| Crystal | Case | Theory | Remark | Shortest interfacial Hf-O bond, adsorbate Hf to substrate O [Å] | Shortest interfacial N-Ta bond, adsorbate N to substrate Ta [Å] | Largest change in Hf-N bond length on adsorption [Å] | Largest change in C-N bond length on adsorption [Å] |
|---|---|---|---|---|---|---|---|
| Hf(NMe2)4 adsorbed on amorphous Ta2O5 with 4.7 OH per nm² | associative (non-dissociative) adsorption at 0.79 nm⁻² | r²SCAN+rVV10 | one small patch, and a learned potential made the glass; the surface is metastable, as it has a lower form; at best metastable, as a reacted form is lower in r2SCAN+rVV10 | 2.20 | 2.18 | 0.250 | 0.033 |